Na3BS3 (C2/c) by r2SCAN => field gradient Vzz (B) 2.40 ×10²¹ V/m², field gradient's asymmetry (B) 0.09, quadrupole coupling size (B) 2.36 MHz, highest NQR line (B) 1.18 MHz
C16H32N8O4PtS4 (P-1) by r2SCAN+rVV10 => formation energy -0.25 eV/atom
AgPuTiS4 (Imma) by r2SCAN => band centre from the Fermi level (filled shells, Ti 3d) -3.43 eV, electrons per atom (filled shells, S 3p) 4.6, band centre from the Fermi level (filled shells, S 3p) -3.49 eV
KPH2S4 (I222) by r2SCAN => r2SCAN gap without the coupling 2.79 eV
GdYS2F2 (P4mm) by r2SCAN => field gradient Vzz (F) 1.53 ×10²¹ V/m², field gradient's asymmetry (F) 0.57
C11H16Cl3N3OV (P2_1) by r2SCAN+rVV10 => formation energy -0.35 eV/atom
RaBeH4 (Ama2) by r2SCAN => nearest neighbours (Be–H) 1.42 Å, nearest neighbours (Ra–H) 2.64 Å
AsSe (Pmma) by r2SCAN+rVV10 => interband ε2 (3 eV) 4.5, interband ε2 (5 eV) 8.8
CsAlS3 (Cc) by r2SCAN+rVV10 shifted to the HSE06 gap => refractive index at 589 nm (at 6° from a) 1.92, refractive index at 589 nm (along b) 1.97, refractive index at 589 nm (nearly perpendicular to the ab plane) 2.12
AgInS2 (R3m) by r2SCAN with spin–orbit coupling => valence spin splitting 28 meV, conduction spin splitting 0.00 meV, conduction spin splitting coefficient α 0.09 eV Å
Pu(IO3)4 (P42/n) by r2SCAN+rVV10 => magnetisation 0.19 T
Sc3HfIr2 (Pmc2_1) by r2SCAN => reflectance (450 nm) 45 %, reflectance (550 nm) 47 %, reflectance (633 nm) 50 %, reflectance (650 nm) 50 %
Sr3AlSb3 (Pnma) by r2SCAN+rVV10 => mean Bader basin volume (Sr) 21.3 Å³, mean Bader basin volume (Al) 12.4 Å³, mean Bader basin volume (Sb) 52.3 Å³
BaBi(SeO3)2Cl (Cmc21) by r2SCAN => quadrupole coupling size (Bi) 127 MHz, highest NQR line (Bi) 20.4 MHz, field gradient Vzz (Cl) 2.71 ×10²¹ V/m², field gradient's asymmetry (Cl) 0.69, quadrupole coupling size (Cl) 5.35 MHz, highest NQR line (Cl) 2.88 MHz
Zr2Zn2C (R-3m) by r2SCAN => mean Bader basin volume (Zr) 14.8 Å³, mean Bader basin volume (Zn) 19.6 Å³, mean Bader basin volume (C) 14.0 Å³
LiAg2AuBr6 (P1) by r2SCAN+rVV10 => calculated band gap 0.27 eV
La4SiBiN (Cmcm) by r2SCAN+rVV10 => field gradient Vzz (N) 2.77 ×10²¹ V/m², field gradient's asymmetry (N) 0.14, quadrupole coupling size (N) 1.37 MHz, highest NQR line (N) 1.07 MHz
Ba2Zn4InGe3 (P-4m2) by r2SCAN => absorption of a small sphere in water (400 to 700 nm) 12 μm²/μm³, absorption of a small sphere in water (700 to 1350 nm) 6.9 μm²/μm³
Sc2Se3 (C2/m) by HSE06 => calculated band gap 1.40 eV [experiment: Sc2Se3 (Fddd): band gap = 2.13 eV]
Ag5Ga3 (Immm) by r2SCAN => width of hyperbolic range 0.00 eV, mean interband ε2 from 800 to 2500 nm 53
LaPdGaGe2 (I-4m2) by r2SCAN => field gradient Vzz (La) 0.72 ×10²¹ V/m², field gradient's asymmetry (La) 0.00, quadrupole coupling size (La) 3.58 MHz, highest NQR line (La) 0.766 MHz, field gradient Vzz (Pd) -3.34 ×10²¹ V/m², field gradient's asymmetry (Pd) 0.00
ScIrPtSn (F-43m) by r2SCAN => states at the Fermi level per eV per atom of its element (Sc 3d) 0.37, states at the Fermi level per eV per atom of its element (Ir 5d) 0.83, states at the Fermi level per eV per atom of its element (Pt 5d) 0.42, states at the Fermi level per eV per atom of its element (Sn 5s) 0.098, states at the Fermi level per eV per atom of its element (Sn 5p) 0.34
SrPd2O4 (I4_1/a) by r2SCAN => bulk modulus 108 GPa
La3Pd12Sn (P4/mmm) by r2SCAN => permittivity at 633 nm (ε1) 8.6, permittivity at 633 nm (ε2) 20